Computed values

Task: estimate the GGA-PBEsol result for Ba2ZnGa (space group Imm2, no. 44).
Answer: E_form -0.26 eV atom⁻¹

Q: What does HSE06+D3(BJ) give for C26H12Cl4GaTe14 (space group P21/m) (remark: doubtful: it includes the strain energy of another functional's geometry)?
A: The E_form is 0.29 eV atom⁻¹.

Task: estimate the WC result for Rb2NaZnF6 (space group Fm-3m, no. 225).
Answer: E_form -2.51 eV atom⁻¹

Q: What does HSE give for Ba3Ag2P4 (space group C2/m)?
A: The E_form is -0.78 eV atom⁻¹.

Task: estimate the r²SCAN result for InGeP (space group P63mc).
Answer: E_form 0.08 eV atom⁻¹

Task: estimate the RPA@r²SCAN result for B2Al2NP3 (space group P3m1, no. 156).
Answer: E_form -0.56 eV atom⁻¹

Task: estimate the r²SCAN result for Al3RhCo4Ir4 (space group P2/m, no. 10).
Answer: E_form -0.38 eV atom⁻¹

Q: What does PET-OMat-S (machine-learned potential) give for Pd2CuSn (space group Pmmn, no. 59)?
A: The E_form is -0.40 eV atom⁻¹.

Task: estimate the BEEF-vdW result for AlCu7 (space group P2/m, no. 10) (remark: doubtful: it includes the strain energy of another functional's geometry).
Answer: E_form -0.04 eV atom⁻¹

Task: estimate the r²SCAN result for Cd3Al2Se6 (space group R3, no. 146).
Answer: E_form -0.85 eV atom⁻¹

Q: What does SevenNet-l3i5 (machine-learned potential) give for PtCo2PdNi4 (space group P-4m2, no. 115)?
A: The E_form is -0.01 eV atom⁻¹.

Q: What does SCAN give for ThSeF2 (space group Pmmn, no. 59)?
A: The E_form is -3.54 eV atom⁻¹.

Q: What does LDA give for MgGa2SiAs4 (space group Aem2, no. 39) (remark: doubtful: it includes the strain energy of another functional's geometry)?
A: The E_form is -0.27 eV atom⁻¹.

Q: What does r²SCAN give for Cu4SrCS (space group P-6m2, no. 187)?
A: The E_form is 0.42 eV atom⁻¹.

Q: What does MS2 give for Lu2YAlO6 (space group R-3, no. 148) (remark: doubtful: it includes the strain energy of another functional's geometry)?
A: The E_form is -3.46 eV atom⁻¹.

Task: estimate the RPA@r²SCAN result for Ta2CoNiSi4 (space group Pm, no. 6).
Answer: E_form -0.29 eV atom⁻¹

Experimentally, TiNi3 (hexagonal, P63/mmc) has a formation enthalpy of -33.5 kcal/mol (298 K).
Task: estimate the PET-OMat-S (machine-learned potential) result for D022-TiNi3.
Answer: E_form -0.43 eV atom⁻¹

Q: What does AM05 give for ZnGa2GeO6 (space group P-6m2, no. 187) (remark: doubtful: it includes the strain energy of another functional's geometry)?
A: The E_form is -1.47 eV atom⁻¹.

Task: estimate the BEEF-vdW result for Hf2IrGe2 (space group P4/mbm, no. 127).
Answer: E_form -0.68 eV atom⁻¹

Task: estimate the OFR2 result for PdPt2Al (space group P4/mmm).
Answer: E_form -0.66 eV atom⁻¹

Q: What does r²SCAN give for Y2Ni3MnGe4 (space group P-4m2, no. 115)?
A: The E_form is -0.70 eV atom⁻¹.

Task: estimate the PET-MAD-S 1.6 (machine-learned potential) result for Li2WF6 (space group P-31m, no. 162) (33% unlike-species pairs, P-31m ordering).
Answer: E_form -2.28 eV atom⁻¹

Q: What does HSE give for TiNb (space group Pmm2, no. 25) (remark: doubtful: it relaxed to a cell whose proportions differ from the given one's by over 8%)?
A: The E_form is 0.10 eV atom⁻¹.

Q: What does PET-OMat-S (machine-learned potential) give for In5Ga2PSb6 (space group R3m, no. 160)?
A: The E_form is -0.11 eV atom⁻¹.

Q: What does SevenNet-0 (machine-learned potential) give for Pu4LuCo3 (space group I4/mcm, no. 140) (remark: doubtful: it relaxed to a cell whose proportions differ from the given one's by over 8%)?
A: The E_form is 0.06 eV atom⁻¹.

Q: What does TPSS give for WNi3 (space group Pm-3n) (remark: doubtful: it includes the strain energy of another functional's geometry)?
A: The E_form is -0.05 eV atom⁻¹.

Task: estimate the LDA result for Ag5Au2SnSb (space group Imm2, no. 44) (remark: doubtful: it includes the strain energy of another functional's geometry).
Answer: E_form 0.09 eV atom⁻¹

Q: What does GGA-PBEsol give for Ge7Si4C3 (space group R3m, no. 160)?
A: The E_form is 0.41 eV atom⁻¹.

Task: estimate the LDA result for CoPtAl2 (space group R3) (remark: doubtful: it includes the strain energy of another functional's geometry).
Answer: E_form -0.77 eV atom⁻¹

Q: What does r²SCAN+D3(BJ) give for C14H14N4O6 (space group P-1)?
A: The E_form is -0.42 eV atom⁻¹.

Q: What does GGA-PBEsol give for TaNbN2 (space group Pc)?
A: The E_form is -1.34 eV atom⁻¹.

Task: estimate the GGA-PBEsol result for MgZn7O8 (space group Cm).
Answer: E_form -1.64 eV atom⁻¹